Simulation summary

* NiRhP (P4/nmm), r2SCAN structure: PBEsol + Boltzmann transport with a constant mean free path (remark: the same calculation in r2SCAN missed its lab check; a component's sign depends on the scattering that is assumed) ordinary R$_{H}$ at 295 K (H ∥ a, low-field limit, negative if electron-like) -2.25 ×10⁻¹⁰ m³/C, normal Hall coefficient at 295 K in a weak magnetic field parallel to c (negative for n-type conduction) 1.32 ×10⁻¹⁰ m³/C, orientationally averaged weak-field ordinary Hall coefficient at 295 K -1.06 ×10⁻¹⁰ m³/C
* orthorhombic Rh$_{2}$Ta (Pnma), geometry optimized at the r²SCAN level, axis convention b < a < c: r2SCAN + spin-orbit coupling + Boltzmann transport with a constant relaxation time (remark: the same calculation in r2SCAN missed its lab check on Hall coefficients for a constant mean free path) ordinary R$_{H}$ at 295 K (H ∥ a, low-field limit, negative if electron-like) 9.05 ×10⁻¹⁰ m³/C, low-field ordinary Hall constant at 295 K for a field applied along the b direction (positive if hole-like) 15.0 ×10⁻¹⁰ m³/C, normal Hall coefficient at 295 K in a weak magnetic field parallel to c (negative for n-type conduction) 17.6 ×10⁻¹⁰ m³/C, orientationally averaged weak-field ordinary Hall coefficient at 295 K 13.9 ×10⁻¹⁰ m³/C
* rock-salt SnP (Fm-3m), r2SCAN structure: LAK + Boltzmann transport with a constant relaxation time (remark: the same calculation in r2SCAN missed its lab check on Hall coefficients for a constant mean free path) ordinary Hall coefficient R$_{0}$ in the weak-field limit at 295 K (negative for electron-like carriers) -2.06 ×10⁻¹⁰ m³/C
* cubic AuTi$_{3}$H$_{3}$ (Pm$\bar{3}$n), r2SCAN-relaxed structure: LAK + Boltzmann transport with a constant relaxation time (remark: the same calculation in r2SCAN missed its lab check on Hall coefficients for a constant mean free path) ordinary Hall coefficient R$_{0}$ in the weak-field limit at 295 K (negative for electron-like carriers) 7.81 ×10⁻¹⁰ m³/C
* hexagonal PtLi (P$\bar{6}$m2), r2SCAN-relaxed structure: LAK + Boltzmann transport with a constant relaxation time (remark: the same calculation in r2SCAN missed its lab check on Hall coefficients for a constant mean free path; the mean Hall coefficient's sign depends on the scattering that is assumed; so anisotropic that a polycrystal's value can lie far from the mean) ordinary R$_{H}$ at 295 K (H ∥ a, low-field limit, negative if electron-like) -0.674 ×10⁻¹⁰ m³/C, normal Hall coefficient at 295 K in a weak magnetic field parallel to c (negative for n-type conduction) 2.14 ×10⁻¹⁰ m³/C, orientationally averaged weak-field ordinary Hall coefficient at 295 K 0.263 ×10⁻¹⁰ m³/C
* cubic Laves phase SrPd2 (Fd-3m), r2SCAN structure: HSE06 + Boltzmann transport with a constant relaxation time (remark: the same calculation in r2SCAN missed its lab check on Hall coefficients for a constant mean free path; the mean Hall coefficient's sign depends on the scattering that is assumed) ordinary Hall coefficient R$_{0}$ in the weak-field limit at 295 K (negative for electron-like carriers) 1.40 ×10⁻¹⁰ m³/C
* rhombohedral Pd$_{4}$La$_{3}$ (R$\bar{3}$), r2SCAN-relaxed structure: LAK + Boltzmann transport with a constant mean free path (remark: the same calculation in r2SCAN missed its lab check; the mean Hall coefficient's sign depends on the scattering that is assumed; so anisotropic that a polycrystal's value can lie far from the mean) ordinary R$_{H}$ at 295 K (H ∥ a, low-field limit, negative if electron-like) -1.68 ×10⁻¹⁰ m³/C, normal Hall coefficient at 295 K in a weak magnetic field parallel to c (negative for n-type conduction) -0.923 ×10⁻¹⁰ m³/C, orientationally averaged weak-field ordinary Hall coefficient at 295 K -1.43 ×10⁻¹⁰ m³/C
* orthorhombic Sn$_{3}$Au$_{3}$K (Pmmn), r2SCAN-relaxed structure, a < b < c: HSE06 + Boltzmann transport with a constant mean free path (remark: the same calculation in r2SCAN missed its lab check) ordinary R$_{H}$ at 295 K (H ∥ a, low-field limit, negative if electron-like) -0.293 ×10⁻¹⁰ m³/C, low-field ordinary Hall constant at 295 K for a field applied along the b direction (positive if hole-like) -2.56 ×10⁻¹⁰ m³/C, normal Hall coefficient at 295 K in a weak magnetic field parallel to c (negative for n-type conduction) -0.867 ×10⁻¹⁰ m³/C, orientationally averaged weak-field ordinary Hall coefficient at 295 K -1.24 ×10⁻¹⁰ m³/C
* cubic Ru$_{3}$ZrC (Pm$\bar{3}$m), r2SCAN-relaxed structure: HSE06 + Boltzmann transport with a constant relaxation time (remark: the same calculation in r2SCAN missed its lab check on Hall coefficients for a constant mean free path; the mean Hall coefficient's sign depends on the scattering that is assumed) ordinary Hall coefficient R$_{0}$ in the weak-field limit at 295 K (negative for electron-like carriers) 1.91 ×10⁻¹⁰ m³/C
* Pt2ZrIn (Fm-3m), r2SCAN structure: LAK + Boltzmann transport with a constant relaxation time (remark: the same calculation in r2SCAN missed its lab check on Hall coefficients for a constant mean free path; the lattice has imaginary phonons at 295 K in one or more functionals) ordinary Hall coefficient R$_{0}$ in the weak-field limit at 295 K (negative for electron-like carriers) 0.175 ×10⁻¹⁰ m³/C
* ThCr2Si2-type Rh$_{2}$BaAs$_{2}$, r2SCAN-relaxed structure: r2SCAN + Boltzmann transport with a constant mean free path (remark: this method missed its lab check; the mean Hall coefficient's sign depends on the scattering that is assumed) ordinary R$_{H}$ at 295 K (H ∥ a, low-field limit, negative if electron-like) -0.670 ×10⁻¹⁰ m³/C, normal Hall coefficient at 295 K in a weak magnetic field parallel to c (negative for n-type conduction) -0.847 ×10⁻¹⁰ m³/C, orientationally averaged weak-field ordinary Hall coefficient at 295 K -0.729 ×10⁻¹⁰ m³/C
* tetragonal Zn$_{2}$SrGe$_{2}$ (I4/mmm), r2SCAN-relaxed structure: HSE06 + Boltzmann transport with a constant mean free path (remark: the same calculation in r2SCAN missed its lab check) ordinary R$_{H}$ at 295 K (H ∥ a, low-field limit, negative if electron-like) 4.28 ×10⁻¹⁰ m³/C, normal Hall coefficient at 295 K in a weak magnetic field parallel to c (negative for n-type conduction) 1.24 ×10⁻¹⁰ m³/C, orientationally averaged weak-field ordinary Hall coefficient at 295 K 3.26 ×10⁻¹⁰ m³/C
* orthorhombic AlYSi (Cmcm), r2SCAN cell and atomic positions, with b > c > a: LAK + Boltzmann transport with a constant relaxation time (remark: the same calculation in r2SCAN missed its lab check on Hall coefficients for a constant mean free path; the mean Hall coefficient's sign depends on the scattering that is assumed; so anisotropic that a polycrystal's value can lie far from the mean) ordinary R$_{H}$ at 295 K (H ∥ a, low-field limit, negative if electron-like) -2.28 ×10⁻¹⁰ m³/C, low-field ordinary Hall constant at 295 K for a field applied along the b direction (positive if hole-like) -3.37 ×10⁻¹⁰ m³/C, normal Hall coefficient at 295 K in a weak magnetic field parallel to c (negative for n-type conduction) 4.08 ×10⁻¹⁰ m³/C, orientationally averaged weak-field ordinary Hall coefficient at 295 K -0.523 ×10⁻¹⁰ m³/C
* hexagonal La$_{2}$B$_{3}$Cl (P$\bar{6}$m2), r2SCAN-relaxed structure: r2SCAN + Boltzmann transport with a constant relaxation time (remark: this method missed its lab check on Hall coefficients for a constant mean free path; the mean Hall coefficient's sign depends on the scattering that is assumed) ordinary R$_{H}$ at 295 K (H ∥ a, low-field limit, negative if electron-like) 5.71 ×10⁻¹⁰ m³/C, normal Hall coefficient at 295 K in a weak magnetic field parallel to c (negative for n-type conduction) 31.9 ×10⁻¹⁰ m³/C, orientationally averaged weak-field ordinary Hall coefficient at 295 K 14.5 ×10⁻¹⁰ m³/C
* orthorhombic Ga$_{2}$Ir (Cmcm), r2SCAN cell and atomic positions, with b > c > a: r2SCAN + spin-orbit coupling + Boltzmann transport with a constant mean free path (remark: the same calculation in r2SCAN missed its lab check; the mean Hall coefficient's sign depends on the scattering that is assumed; so anisotropic that a polycrystal's value can lie far from the mean) ordinary R$_{H}$ at 295 K (H ∥ a, low-field limit, negative if electron-like) -5.17 ×10⁻¹⁰ m³/C, low-field ordinary Hall constant at 295 K for a field applied along the b direction (positive if hole-like) 3.09 ×10⁻¹⁰ m³/C, normal Hall coefficient at 295 K in a weak magnetic field parallel to c (negative for n-type conduction) 2.87 ×10⁻¹⁰ m³/C, orientationally averaged weak-field ordinary Hall coefficient at 295 K 0.263 ×10⁻¹⁰ m³/C
* orthorhombic BiBa$_{2}$Sb$_{2}$ (Immm), r2SCAN-relaxed structure, a < b < c: HSE06 + Boltzmann transport with a constant mean free path (remark: the same calculation in r2SCAN missed its lab check; without dispersion, so weakly bound layers or chains may lie too far apart; a component's sign depends on the scattering that is assumed; so anisotropic that a polycrystal's value can lie far from the mean; numerically unsure, as it hardly conducts in one direction) ordinary R$_{H}$ at 295 K (H ∥ a, low-field limit, negative if electron-like) -7.52 ×10⁻¹⁰ m³/C, low-field ordinary Hall constant at 295 K for a field applied along the b direction (positive if hole-like) 7.79 ×10⁻¹⁰ m³/C, normal Hall coefficient at 295 K in a weak magnetic field parallel to c (negative for n-type conduction) 8.14 ×10⁻¹⁰ m³/C, orientationally averaged weak-field ordinary Hall coefficient at 295 K 2.80 ×10⁻¹⁰ m³/C
* D022 tantalum trialuminide (I4/mmm): r2SCAN + Boltzmann transport with electron-phonon scattering (remark: this method missed its lab check on Hall coefficients for a constant mean free path; the functionals disagree on the Hall coefficient's sign) ordinary R$_{H}$ at 295 K (H ∥ a, low-field limit, negative if electron-like) -43.1 ×10⁻¹⁰ m³/C, normal Hall coefficient at 295 K in a weak magnetic field parallel to c (negative for n-type conduction) 85.2 ×10⁻¹⁰ m³/C, orientationally averaged weak-field ordinary Hall coefficient at 295 K -0.358 ×10⁻¹⁰ m³/C
* TaNiGe (Pnma), r2SCAN structure, axes b < a < c: HSE06 + Boltzmann transport with a constant mean free path (remark: the same calculation in r2SCAN missed its lab check; a component's sign depends on the scattering that is assumed) ordinary R$_{H}$ at 295 K (H ∥ a, low-field limit, negative if electron-like) 2.81 ×10⁻¹⁰ m³/C, low-field ordinary Hall constant at 295 K for a field applied along the b direction (positive if hole-like) 3.74 ×10⁻¹⁰ m³/C, normal Hall coefficient at 295 K in a weak magnetic field parallel to c (negative for n-type conduction) 1.65 ×10⁻¹⁰ m³/C, orientationally averaged weak-field ordinary Hall coefficient at 295 K 2.73 ×10⁻¹⁰ m³/C
* monoclinic Os$_{4}$La$_{7}$C$_{9}$ (C2/m), crystal structure from r²SCAN, cell edges b, c, a in order of increasing length: LAK + Boltzmann transport with a constant relaxation time (remark: the same calculation in r2SCAN missed its lab check on Hall coefficients for a constant mean free path) orientationally averaged weak-field ordinary Hall coefficient at 295 K 10.0 ×10⁻¹⁰ m³/C
* Mg4Ir7As6 (Im-3m), r2SCAN structure: LAK + Boltzmann transport with a constant relaxation time (remark: the same calculation in r2SCAN missed its lab check on Hall coefficients for a constant mean free path) ordinary Hall coefficient R$_{0}$ in the weak-field limit at 295 K (negative for electron-like carriers) 5.58 ×10⁻¹⁰ m³/C
* cubic InCu$_{4}$Mg (F$\bar{4}$3m), r2SCAN-relaxed structure: PBEsol + Boltzmann transport with a constant relaxation time (remark: the same calculation in r2SCAN missed its lab check on Hall coefficients for a constant mean free path; the mean Hall coefficient's sign depends on the scattering that is assumed) ordinary Hall coefficient R$_{0}$ in the weak-field limit at 295 K (negative for electron-like carriers) -0.436 ×10⁻¹⁰ m³/C
* β-AgLi (Pm$\bar{3}$m), r2SCAN-relaxed structure: r2SCAN + Boltzmann transport with a constant relaxation time (remark: this method missed its lab check on Hall coefficients for a constant mean free path) ordinary Hall coefficient R$_{0}$ in the weak-field limit at 295 K (negative for electron-like carriers) -0.670 ×10⁻¹⁰ m³/C
* Hf2PdSb3 (P-4m2), r2SCAN structure: LAK + Boltzmann transport with a constant relaxation time (remark: the same calculation in r2SCAN missed its lab check on Hall coefficients for a constant mean free path; so anisotropic that a polycrystal's value can lie far from the mean) ordinary R$_{H}$ at 295 K (H ∥ a, low-field limit, negative if electron-like) 6.05 ×10⁻¹⁰ m³/C, normal Hall coefficient at 295 K in a weak magnetic field parallel to c (negative for n-type conduction) -1.18 ×10⁻¹⁰ m³/C, orientationally averaged weak-field ordinary Hall coefficient at 295 K 3.64 ×10⁻¹⁰ m³/C
* AlB2-type BaGa2 (P6/mmm), r2SCAN structure: HSE06 + Boltzmann transport with a constant relaxation time (remark: the same calculation in r2SCAN missed its lab check on Hall coefficients for a constant mean free path; the mean Hall coefficient's sign depends on the scattering that is assumed; so anisotropic that a polycrystal's value can lie far from the mean) ordinary R$_{H}$ at 295 K (H ∥ a, low-field limit, negative if electron-like) -12.6 ×10⁻¹⁰ m³/C, normal Hall coefficient at 295 K in a weak magnetic field parallel to c (negative for n-type conduction) 33.2 ×10⁻¹⁰ m³/C, orientationally averaged weak-field ordinary Hall coefficient at 295 K 2.65 ×10⁻¹⁰ m³/C